Formula, Space group, System, measured, Theory, E_vac − E_CBM [eV]
trigonal ordered In0.5Ga0.5Sb (11-20), "P3m1, trigonal", 4.4 Å slab, -, PBEsol, 3.82
tetragonal CsBrF (110), "I4/mmm, tetragonal", 9.1 Å slab, -, LDA, 3.37
tetragonal SrSnN2 (100), "P4/nmm, tetragonal", 8.0 Å slab, -, HSE03, 3.30
BiSbSeS2, -, isolated sheet, -, PBE, 5.18
zinc blende cadmium(II) sulfide (110), -, 8.3 Å slab, CdS (P63mc): electron affinity 4.5 eV (n-type), PBEsol, 4.36
trigonal lanthanum yttriate (LaYO3), "P3m1, trigonal", "(11-20) face, 5.7 Å slab", -, rev-vdW-DF2, 1.72
MoS2, -, "neutral Mo vacancy in a sheet, 36-atom cell", -, RPBE, 5.40
monoclinic SnGe2O6 (001), "C2/c, monoclinic", 10.6 Å slab, -, HSE06@PBE, 5.68
rhombohedral YOF, R-3m, "(0001) surface, 12.5 Å film", -, PBE, 1.55
W2MoTe2S2Se2, -, isolated sheet, -, HSE06@PBE, 3.35
lead dibromide (PbBr2), -, "Sb_Pb center in a sheet, Sb doping level: 11.1%", -, HSE06, 4.21
GaN, -, "(110) film, about 10 Å thick, with In for the outermost Ga", -, HSE06@PBE, 4.32